formula  case  theory  remark  ΔBE(O 1s) vs. gas-phase H₂O (reference O bonded to 2 H) [eV]
non-crystalline HfO₂ carrying 6.7 OH per nm² of surface  O atom (in Cl2HHfO; bonded to H and Hf, and to Hf of the surface; accepting an H bond from O) of the adsorbed product of the step O-HfCl3* + H2O → O-HfCl2(OH)* + HCl (earlier: HfCl4 binds at O-H and loses Cl as HCl), adsorbed at a surface density of 0.84 × 10¹⁴ per cm²  HSE06 ΔSCF on r2SCAN+rVV10 geometries  not checked against measurements; one small patch, and a learned potential made the glass; the product may have lower forms  -3.40